DFT results

With r2SCAN meta-GGA, we obtain for RbVF5 in Pmc2_1, orthorhombic a largest on-site spin moment of 0.960 μ_B.

Calculations on Sr2SbNbO6 in Pmm2 with DFT (PBE) yield a mh* (harmonic average over directions) of 0.835 m₀.

Calculations on TaNbO5 in Pm, monoclinic (-0.75% uniaxial strain along [001]) with CHGNet 0.3.0+D3(BJ) (machine-learned potential) yield an atomic volume of 14.1 A^3/atom.

With r2SCAN meta-GGA, we obtain for TiWO4 in I-4m2, tetragonal (-2.25% biaxial strain in the (001) plane) a density of states N(E) averaged over approximately EF ± 0.2 eV of 0.249 states/eV per atom, a strain energy per atom of 28.07 meV atom⁻¹ and an average of the two in-plane principal stresses (tension taken as positive) of -19.51 GPa.